Computed values

Si3Ge (space group P-4m2) in which Cd replaces 6.25% of the Ge atoms (7.5×10²⁰ cm⁻³) (chemically ordered alloy, periodic neutral impurities, r2SCAN lattice of the undoped host, spin-orbit coupling neglected) was studied in HSE06 on r²SCAN geometries (remark: not checked against measurements; unreliable, as the coarse k-mesh may polarize the carriers falsely; its carriers are neither clearly free nor bound), where its supercell magnetic moment per dopant atom equals 0.96 μ_B, its Cd local moment equals 0.09 μ_B and its magnetic moment on the atoms neighboring Cd equals 0.19 μ_B. MeOH adsorbed on α-cristobalite SiO2(101) with 4.9 Si-H per nm² (coverage 0.61 per nm², intact) was studied in r²SCAN+rVV10, where its surface distortion energy equals 0.03 eV, its deformation energy of the adsorbate equals 0.00 eV, its interaction term of the adsorption energy, with adsorbate and surface in their deformed geometries equals -0.38 eV, its ΔE_c,nl on adsorption (nonlocal dispersion term) equals -0.14 eV, its ΔZPVE upon adsorption equals 0.04 eV and its maximum harmonic frequency of the adsorbate equals 3773 1/cm. Within r²SCAN+rVV10 on rescaled r²SCAN geometries, He bound to the Al vacancy in cubic IrAl (#221) (He with 8 Ir and 6 Al neighbors, including vacancy formation, chemical potentials from gaseous He and pure Al) (remark: not checked against measurements; the real crystal is probably full of vacancies, unlike this ideal one) is found to have an energy of solution ΔE_sol (ZPE not included) of 3.09 eV and a solution energy including r2SCAN zero-point energy of 3.19 eV. a SnGeSeTe monolayer of the SnS structure type whose top side carries Ge and Te and whose bottom side carries Sn and Se (paraelectric reference structure, own optimized lattice constants) was studied in r²SCAN (remark: not checked against measurements), where its energy referenced to the polar state equals 65.79 meV per 4-atom cell.